First-principles data

Formula & Space group & Case & Theory & Remark & Result & measured \\
\hline
Si3C2Ge & P3m1 & - & TPSS & - & mean density of states in a window of roughly ±0.2 eV centred on EF 0.242 states/eV per atom & - \\
B2 NiAl & - & +1.5% shear strain between [110] and [001] & r2SCAN & - & mean density of states in a window of roughly ±0.2 eV centred on EF 0.400 states/eV per atom; ⟨vF⟩ 7.541 10⁵ m/s; strain energy 1.064 meV atom⁻¹; shear stress τ 1.954 GPa & - \\
MoReTe4 & P-6m2 & - & LDA & - & mean density of states in a window of roughly ±0.2 eV centred on EF 0.659 states/eV per atom; largest on-site spin moment 0.000 μB & - \\
MoNiSi4 & R-3m & at 2.5 GPa & PBE & doubtful & mean density of states in a window of roughly ±0.2 eV centred on EF 0.281 states/eV per atom & - \\
full-Heusler MnCo2Si & - & - & PBEsol & - & mean density of states in a window of roughly ±0.2 eV centred on EF 0.300 states/eV per atom; ⟨vF⟩ 5.208 10⁵ m/s; spin polarisation in the vicinity of the Fermi level 97.05 %; largest on-site spin moment 2.935 μB; isotropically averaged Drude plasma energy 4.671 eV; orientationally averaged ρλ figure of merit 12.74 10⁻¹⁶ Ω m² & ordered moment 3.57 μB (Heusler, for Mn) \\
TaNbN2 & P3m1 & - & PBE & - & mean density of states in a window of roughly ±0.2 eV centred on EF 0.255 states/eV per atom; ⟨vF⟩ 3.321 10⁵ m/s & - \\
HfFeGe & P-62m & - & SCAN & - & mean density of states in a window of roughly ±0.2 eV centred on EF 0.566 states/eV per atom & - \\
MgZn3S4 & Pm-3m & at 10 GPa & PBEsol & doubtful & mean density of states in a window of roughly ±0.2 eV centred on EF 0.087 states/eV per atom & - \\
MoRh & R-3m & - & r2SCAN & - & mean density of states in a window of roughly ±0.2 eV centred on EF 0.857 states/eV per atom; ⟨vF⟩ 6.288 10⁵ m/s & - \\
SnGe & Pmna & +0.5% biaxial strain in the (001) plane & PBEsol & - & mean density of states in a window of roughly ±0.2 eV centred on EF 0.108 states/eV per atom; strain energy 0.317 meV atom⁻¹; direction-averaged in-plane stress σip (positive for tension) 0.399 GPa & - \\
AuCuSn2 & Imm2 & -1.5% uniaxial strain along [010] & PBE & - & mean density of states in a window of roughly ±0.2 eV centred on EF 0.306 states/eV per atom & - \\
TiIrPd2Si4 & Pm & -2% biaxial strain in the (001) plane & PBEsol & - & mean density of states in a window of roughly ±0.2 eV centred on EF 0.295 states/eV per atom; strain energy 10.38 meV atom⁻¹; direction-averaged in-plane stress σip (positive for tension) -5.573 GPa & - \\
Cs2PdAgF6 & Fm-3m & - & LDA & - & mean density of states in a window of roughly ±0.2 eV centred on EF 0.376 states/eV per atom & - \\
L21 Co2MnGa & - & at 4 GPa & PBEsol & - & mean density of states in a window of roughly ±0.2 eV centred on EF 0.525 states/eV per atom; ⟨vF⟩ 2.047 10⁵ m/s; spin polarisation in the vicinity of the Fermi level 78.74 %; largest on-site spin moment 2.629 μB; isotropically averaged Drude plasma energy 2.174 eV; orientationally averaged ρλ figure of merit 26.28 10⁻¹⁶ Ω m² & Co2MnGa (L21, Fm-3m) at ambient pressure: ordered moment 3 μB (for Mn) \\
SnPb2SiGe4 & Amm2 & +1.5% biaxial strain in the (010) plane, other dimensions held & LAK & doubtful: the average over energy may be far from the value at the Fermi level itself, and can even change the other way & mean density of states in a window of roughly ±0.2 eV centred on EF 0.066 states/eV per atom & - \\
Pb5C4Ge & R3m & at 6 GPa & PBE+D3(BJ) & - & mean density of states in a window of roughly ±0.2 eV centred on EF 0.193 states/eV per atom & - \\
Ga5PSb4 & R3m & on the lattice of In5PSb4 & rSCAN & doubtful & mean density of states in a window of roughly ±0.2 eV centred on EF 0.069 states/eV per atom & - \\
HfTiSe4 & Cmmm & - & PBEsol & - & mean density of states in a window of roughly ±0.2 eV centred on EF 0.151 states/eV per atom & - \\
Mo & Im-3m & - & PBEsol & - & mean density of states in a window of roughly ±0.2 eV centred on EF 0.618 states/eV per atom; ⟨vF⟩ 8.010 10⁵ m/s; Hill-averaged shear modulus GH 127.0 GPa; Young's modulus (Voigt–Reuss–Hill average) 330.8 GPa; elastic constant C11 491.9 GPa; elastic constant C12 172.4 GPa & shear modulus 123 GPa (isotropic-solid value), Young's modulus 331 GPa (wire), C11 460 GPa (single crystal, 293 K, ultrasonic), C12 176 GPa (bcc) \\
InB2Sb3 & Imm2 & - & PBE & doubtful & mean density of states in a window of roughly ±0.2 eV centred on EF 0.114 states/eV per atom & - \\
Pt5InP & P4/mmm & - & WC & - & mean density of states in a window of roughly ±0.2 eV centred on EF 0.196 states/eV per atom & - \\
SnWMoSe6 & P3m1 & - & rev-vdW-DF2 & doubtful & mean density of states in a window of roughly ±0.2 eV centred on EF 0.339 states/eV per atom & - \\
FePt & Pm-3m & - & SCAN & not the ground state & mean density of states in a window of roughly ±0.2 eV centred on EF 1.090 states/eV per atom; ⟨vF⟩ 3.810 10⁵ m/s; spin polarisation in the vicinity of the Fermi level -70.57 %; largest on-site spin moment 3.275 μB & FePt (CuAuI type, P4/mmm): ordered moment 2.8 μB (for Fe, 300 K, ordered, moment parallel to c, neutron diffraction) \\
B2 CoFe & - & at 3 GPa & PBEsol & - & mean density of states in a window of roughly ±0.2 eV centred on EF 0.731 states/eV per atom; ⟨vF⟩ 3.829 10⁵ m/s; spin polarisation in the vicinity of the Fermi level -57.57 %; largest on-site spin moment 2.725 μB & CoFe (Pm-3m) at ambient pressure: ordered moment 2.9 μB (for Fe, ordered alloy, neutron diffraction and magnetometer) \\
NaSb2 & Fd-3m & - & PBEsol+D3(BJ) & doubtful & mean density of states in a window of roughly ±0.2 eV centred on EF 0.780 states/eV per atom & - \\
VTiSi2 & Cmmm & - & LAK & - & mean density of states in a window of roughly ±0.2 eV centred on EF 0.568 states/eV per atom & - \\
AuPd3 & R-3m & - & PBE & - & mean density of states in a window of roughly ±0.2 eV centred on EF 1.652 states/eV per atom; ⟨vF⟩ 2.596 10⁵ m/s & - \\
Ti2NBr & P-6m2 & -2% biaxial strain in the (0001) plane & r2SCAN & - & mean density of states in a window of roughly ±0.2 eV centred on EF 0.443 states/eV per atom; ⟨vF⟩ 3.023 10⁵ m/s & - \\
ZrTaSiGe & Pmm2 & - & optB86b-vdW & - & mean density of states in a window of roughly ±0.2 eV centred on EF 0.438 states/eV per atom & - \\
In5N2As3 & R3m & -0.8% uniaxial strain along [0001] & PBEsol & - & mean density of states in a window of roughly ±0.2 eV centred on EF 0.146 states/eV per atom; strain energy 0.444 meV atom⁻¹; tension-positive uniaxial stress -0.887 GPa & - \\
PdIrSi & P-62m & - & r2SCAN+rVV10 & - & mean density of states in a window of roughly ±0.2 eV centred on EF 0.606 states/eV per atom & - \\
PtNiSi2 & Pmn21 & +1% uniaxial strain along [010], other dimensions held & AM05 & - & mean density of states in a window of roughly ±0.2 eV centred on EF 0.263 states/eV per atom & - \\